Computed values

r²SCAN predicts that InTiTaO6 (Pna21, no. 33) has a ρ of 7.06 g/cm3, a formation energy with respect to competing phases of 10 meV atom⁻¹ and a crystal binding energy relative to isolated atoms of 6.42 eV per atom.
r²SCAN predicts that BaSc2Si3O10 (P21/m) (remark: without LO-TO splitting) has a highest optical phonon frequency at Γ of 1086 cm-1.
HSE predicts that rhombohedral BiAlO3 (R3c) has a net magnetization of 0.00 μB per atom.
r2SCAN+rVV10 gives Sn4TeBr6 (Cm, no. 8) a ρ of 5.21 g/cm3, a formation energy with respect to competing phases of 30 meV atom⁻¹ and a crystal binding energy relative to isolated atoms of 3.00 eV per atom.
r2SCAN, from the optical spectrum gives ScTi3Fe8Si4 (Pm-3m) a plasma frequency ωp of the free electrons of 1.98 eV.
rev-vdW-DF2 predicts that Sb2TeSe2 (P3m1, no. 156) has a heat of formation of -0.21 eV per atom.
r²SCAN predicts that FeSeS (Pmn21, no. 31) has a clamped-ion dielectric permittivity ε(∞) of 16.91, a frequency of the lowest-lying optic mode at the zone centre of 167 cm-1, a frequency of the highest optical mode at the Γ point (LO–TO splitting included) of 409 cm-1 and a mean polar phonon frequency of 313 cm-1.
r²SCAN gives germylrubidium (P21/m, no. 11) a heat of formation of -0.19 eV per atom.